Simulation summary

* gas-phase proton-transfer reaction Ta(OH)Cl4 + H2O → Ta(OH)2Cl3 + HCl: ωB97X-D3(BJ) ΔS_rxn at 298 K and 1 bar 0.4 J/(mol K), ZPE correction to ΔH_rxn -7.0 kJ/mol
* cubic In2O3, complex of hydrogen in an interstitial position and nitrogen at the oxygen position (H_i–N_O), net spin 1 μB at charge +1 and 0 μB at charge 0, in a metastable form at charge +1: HISS + one-dimensional multiphonon theory with HSE06 coupling (remark: one charge is never the lowest (negative U); the host also self-traps holes; such values missed their lab check badly, and real capture can be far faster) σp (direct multiphonon, 300 K, q = 0) 2.5e-15 cm²
* (0001)-cut slab of B4 (wurtzite, P63mc) ZnO with 6 cationic layers and vacuum on both sides, 2×2 cell, with 1 × (O²⁻ added on the positive face and O²⁻ taken off on the negative face) per 36 Å² cell: r2SCAN on r2SCAN+rVV10 geometries (remark: not checked against measurements; unsure, as the film's gap is nearly or fully closed in r2SCAN+rVV10) surface energy γ (mean of both faces) 1.59 J/m², formation energy E_f with respect to bulk wurtzite (P63mc) 298.8 meV per cation, vacuum level difference between the polar faces (positive minus negative) 0.13 eV
* C substituting for Si at the coincidence interface of tetragonal WSi2(110) with Ta-terminated WC-type TaN(0001), most stable site, one solute atom per 0.71 nm², matched at 4:9 surface cells, rotated by 0.2°, TaN strained by 3.1% and 2.3%: r2SCAN (remark: an idealized interface, with no sites tried inside the TaN) minimum C-Si distance from the solute 1.89 Å, minimum C-Ta distance from the solute 2.18 Å, minimum C-W distance from the solute 2.32 Å, net Bader charge of the C solute -1.92 e, C solute Voronoi volume 12.5 Å^3
* clean, distorted cubic TaN(100) surface, C atom (bonded to 3 H and N; one of 10 alike) of intact adsorbed Ta(NMe2)5, coverage 0.65 per nm²: RPBE ΔSCF on r2SCAN+rVV10 geometries (remark: its lab check passed, but had no case like this; the thin slab distorts; the surface is metastable, as it has a lower form; partly dissociated, with a bond stretched by over 18%; the slab is probably too thin, so it may be 0.4 eV off) C 1s core-level binding energy relative to EF (calibrated against one experimental peak) 286.00 eV
* the second intermediate in the aqueous cleavage of the Ge-O bond of Ge(OH)3-OGe(OH)3 (a cluster model of GeO2) by acid hydrolysis with H3O⁺, 1 further explicit water, etchant at 1 mol/L, associative path; at this point: adduct: ωB97M-V/SMD//B3LYP-D4 Ge-O WBO (bond to leaving group) 0.46, intrinsic atomic orbital (IAO) charge on the Ge center 1.77 e, charge of the departing O atom in the intrinsic atomic orbital basis -0.79 e
* hydroxylated α-Al2O3(0001) surface with 15.3 bridging OH groups per nm², C atom (in C4H13AlNO; bonded to 2 H, N and C) of the adsorbed product of the step O-AlH2(NEtMe2)* + H2O → O-AlH(OH)(NEtMe2)* + H2 (earlier: AlH3(NEtMe2) binds at O-H and loses H as H2), coverage 0.73 per nm²: HSE06 ΔSCF on r2SCAN+rVV10 geometries (remark: its lab check passed, but had no case like this; the product may have lower forms) C 1s BE (vs. E_vac of the adsorbate-free surface, one-point calibration to experiment) 290.08 eV
* bare W(110), N atom (bonded to 3 C, and to W of the surface) of intact adsorbed NEt3, coverage 0.88 per nm²: r2SCAN ΔSCF on r2SCAN+rVV10 geometries (remark: not checked against measurements) core-level N 1s binding-energy shift (relative to N bonded to 3 C in gaseous NEt3, after adding the adsorbate-free surface's work function) 0.79 eV, initial-state part of the N 1s shift (relative to N bonded to 3 C in gaseous NEt3, after adding the adsorbate-free surface's work function) 3.24 eV, final-state (screening) part of the N 1s shift (relative to N bonded to 3 C in gaseous NEt3, after adding the adsorbate-free surface's work function) -2.45 eV